First-principles data

Ba4Pd2Pt (space group I-42d, No. 122)
functional: DFT-r2SCAN
D(EF): 0.44 per eV per atom

YScAu4Ga2 (space group R-3m, No. 166)
functional: DFT-r2SCAN
D(EF): 0.42 per eV per atom

Sc3Au2In2 (space group Cmmm, No. 65)
functional: DFT-r2SCAN
D(EF): 0.52 per eV per atom

MoRhIr2 (space group Amm2, No. 38)
functional: DFT-r2SCAN
D(EF): 0.63 per eV per atom

Ba4As2P (space group I-42d, No. 122)
functional: r²SCAN+rVV10
D(EF): 1.06 per eV per atom

Nb5V2Mo4 (space group C2/m, No. 12)
functional: DFT-r2SCAN
D(EF): 0.85 per eV per atom

La5RhSe4 (space group I4/mmm, No. 139)
functional: r²SCAN+rVV10
D(EF): 0.61 per eV per atom

Ba2ScRhO6 (space group Fm-3m)
functional: DFT-r2SCAN
D(EF): 0.32 per eV per atom

TaNb2Au2 (space group I4/mmm)
functional: DFT-r2SCAN
D(EF): 0.69 per eV per atom

Sc6Ge2PS3 (space group C2/m, No. 12)
functional: DFT-r2SCAN
D(EF): 0.20 per eV per atom

Ag6Au3Sn (space group P2_1/m, No. 11)
functional: DFT-r2SCAN
D(EF): 0.28 per eV per atom

Sc4Ru3Ir (space group I4/mmm, No. 139)
functional: DFT-r2SCAN
D(EF): 0.57 per eV per atom

CaLa2Pd2 (space group P4/mbm, No. 127)
functional: DFT-r2SCAN
D(EF): 0.81 per eV per atom

ScZrIn3 (space group P2_1/c, No. 14)
functional: DFT-r2SCAN
D(EF): 0.57 per eV per atom

ThAg5 (space group F-43m, No. 216)
functional: DFT-r2SCAN
D(EF): 0.62 per eV per atom

La8CoAg2 (space group C2/m, No. 12)
functional: DFT-r2SCAN
D(EF): 0.97 per eV per atom